First-principles data

orthorhombic GaN2Ti4 [#63] (double counting: following, bands: r2scan, kelvin: 600, wavelength: 5000) was studied in r2SCAN+DMFT at 600 K with no U on the anions, paramagnetic, from the conductivity under 0.5 eV, where its effective plasma frequency ωp from the DMFT optical spectral weight below 0.5 eV equals 3.76 eV.
orthorhombic B2Fe2Sc [#65] was studied in r2SCAN+DMFT at 600 K with a fixed double counting, paramagnetic, from the conductivity under 0.5 eV, where its effective plasma frequency ωp from the DMFT optical spectral weight below 0.5 eV equals 3.10 eV.
Within r2SCAN+DMFT at 600 K with no U on the anions, paramagnetic, from the conductivity under 0.5 eV, GdNi7O12 [Im-3] is found to have an effective plasma frequency ωp from the DMFT optical spectral weight below 0.5 eV of 3.12 eV.
orthorhombic Fe6Ga6Ti [#71] was studied in r2SCAN+DMFT at 600 K with a fixed double counting, paramagnetic, from the conductivity under 0.5 eV, where its effective plasma frequency ωp from the DMFT optical spectral weight below 0.5 eV equals 3.77 eV.